DFT results

According to PET-OMAD-S (machine-learned potential), Ta4ZnSnC2 in P-6m2 has a cell volume per atom of 14.6 Å3/atom.
According to WC, HfGe2 in P6/mmm (remark: doubtful: it includes the strain energy of another functional's geometry) has a relative energy E_rel (reference: Cmcm structure) of 536.8 meV/atom.
At the HSE06+BSE level, Sr3WO6 in C2/m shows an EB of the lowest-lying direct exciton of 1.160 eV, an optical gap (lowest bright exciton) of 4.026 eV and a n(589 nm) with excitonic effects of 2.141.
According to EAM (force field), gamma′-Ni₃Al (-1.6% uniaxial strain along [111]) has a cell volume per atom of 10.9 Å3/atom.